According to r²SCAN, an O atom (bonded to 1 Ga and 3 Zn; 3.66 Å from the defect) at interstitial H (charge +1; as a hydroxyl; nearest metals Zn at 2.2 Å, Ga at 2.5 Å, Zn at 2.5 Å, Zn at 2.9 Å and Ga at 3.0 Å) in amorphous gallium zinc oxide with an atomic Ga:Zn ratio of 1:2 (remark: such values missed their lab check; a learned potential made the glass; the sign means little, as η is near 1) has a NQCC C_Q for ¹⁷O of -3.63 MHz and an asymmetry η_Q of the quadrupole coupling tensor of 0.98.